Computed values

an EtCp adlayer on Co/Si-terminated CoSi<sub>2</sub>(110) (supercell area of 1.21 nm²) was studied in rev-vdW-DF2, where its work function of the adsorbate-covered surface at 3.3 per nm² equals 3.43 eV, its average Bader charge per adsorbate at a coverage of 3.3 nm⁻² equals -1.21 e, its work function of the adsorbate-covered surface at 4.9 per nm² equals 3.75 eV and its average Bader charge per adsorbate at a coverage of 4.9 nm⁻² equals -0.62 e.
Within rev-vdW-DF2, OH overlayer on RuAl(110) with both Al and Ru exposed (supercell area of 1.01 nm²) (remark: the surface itself rearranges; at best metastable in rev-vdW-DF2; lies above a mixture of thinner and denser layers in rev-vdW-DF2) is found to have a work function of the adsorbate-covered surface at 11.8 per nm² of 3.66 eV and an average Bader charge per adsorbate at a coverage of 11.8 nm⁻² of -0.76 e.
Within PBEsol, a free-standing (111) nanofilm (thickness 1.13 nm) of platinum (Fm-3m) (5 atomic layers thick, top surface covered by an ordered nitrogen overlayer at 7.5 atoms nm⁻²) (remark: this method missed its lab check on elements' work functions; the adsorbed layer is unstable against desorbing as molecules) is found to have an electron work function W, mean of the top and bottom sides of 6.03 eV.
Within r2SCAN, a free-standing (10-10) nanofilm (thickness 0.44 nm) of Al<sub>3</sub>Pt<sub>2</sub> (P-3m1) (4-atomic-layer slab with two Al-terminated surfaces) (remark: this method missed its lab check on elements' work functions) is found to have a work function of 4.09 eV.
An unsupported nanowire of diameter 0.56 nm with its axis along [10-10], made of IrAl<sub>3</sub> (P6<sub>3</sub>/mmc) (12 atoms per unit cell, composition Al<sub>9</sub>Ir<sub>3</sub>) was studied in RPBE on rescaled r2SCAN geometries (remark: this method missed its lab check on elements' work functions; partly reconstructed from the ideal cut; counted from a Fermi level inside its gap), where its work function equals 4.08 eV.
initially bare ZrN(100), after adsorbing 19.1 S per nm² (0.84 nm² cell) was studied in r2SCAN+rVV10 (remark: a rebuilt layer, which a real surface needn't reach; the slab may be too thin), where its work function Φ equals 6.22 eV and its work function change upon surface modification equals 3.94 eV.
Within RPBE on rescaled r2SCAN geometries, a free-standing (111) nanofilm (thickness 1.16 nm) of titanium monoaluminide (P4/mmm) (5 atomic monolayers, 4-atom cell indexing) (remark: this method missed its lab check on elements' work functions) is found to have a work function of 4.19 eV.
A free-standing (101) nanofilm (thickness 1.16 nm) of HfAl<sub>3</sub> (I4/mmm) (D022, 13 layers thick, both faces Al-terminated, termination plane 0.90 Å over the next Al layer) was studied in PBEsol on rescaled r2SCAN geometries (remark: this method missed its lab check on elements' work functions; partly reconstructed from the ideal cut), where its work function equals 4.17 eV.
A free-standing 0.82 nm diameter [10-10] nanowire of NbSi2 (P6222) (30 atoms per repeat, as Nb10Si20) was studied in RPBE on rescaled r2SCAN geometries (remark: this method missed its lab check on elements' work functions), where its work function equals 4.05 eV.
the reconstructed C54 TiSi<sub>2</sub>(001) slab with 5.1 I per nm² adsorbed (1.57 nm² supercell) was studied in rev-vdW-DF2//r2SCAN+rVV10 (remark: a rebuilt layer, which a real surface needn't reach), where its work function Φ equals 5.37 eV and its work function change upon surface modification equals 0.79 eV.
Within rev-vdW-DF2//r2SCAN+rVV10, F-covered Ru(10-10) at a coverage of 2.2 F atoms/nm², starting from the clean surface (0.92 nm² supercell) (remark: not fully relaxed; r2SCAN+rVV10 missed its lab check on level shifts; r2SCAN+rVV10's magnetism here may be an artefact) is found to have a work function Φ of 5.60 eV and a work function change upon surface modification of 0.59 eV.
Cl-covered Pd(100) at a coverage of 6.6 Cl atoms/nm², starting from the clean surface (1.21 nm² supercell) was studied in rev-vdW-DF2//r2SCAN+rVV10 (remark: its electronic state is in doubt; r2SCAN+rVV10 missed its lab check on level shifts; r2SCAN+rVV10's magnetism here may be an artefact), where its work function Φ equals 5.71 eV and its work function change upon surface modification equals 0.33 eV.
initially bare Au(100), after adsorbing 3.0 S per nm² (1.34 nm² cell) was studied in RPBE//r2SCAN+rVV10 (remark: r2SCAN+rVV10 missed its lab check on level shifts), where its work function Φ equals 5.04 eV and its work function change upon surface modification equals 0.19 eV.
Within r2SCAN+rVV10, H-covered Ir(111) at a coverage of 15.7 H atoms/nm², starting from the clean surface (0.76 nm² supercell) (remark: this method missed its lab check on level shifts) is found to have a work function Φ of 5.57 eV and a work function change upon surface modification of -0.08 eV.
Within r2SCAN, an unsupported nanowire of diameter 0.74 nm with its axis along [111], made of AlMo<sub>3</sub> (Pm-3n) (24 atoms per unit cell, composition Al<sub>6</sub>Mo<sub>18</sub>) (remark: this method missed its lab check on elements' work functions; magnetic here, unlike the bulk, perhaps spuriously) is found to have a work function of 3.74 eV.
A free-standing (112) nanofilm (thickness 0.68 nm) of niobium monoarsenide (I4<sub>1</sub>md) (6-atomic-layer slab, asymmetric termination, ordered F adsorption on the Nb-terminated top side at a coverage of 3.2 × 10¹⁴ atoms/cm²) was studied in RPBE on rescaled r2SCAN geometries (remark: this method missed its lab check on elements' work functions), where its electron work function W, mean of the top and bottom sides equals 4.31 eV.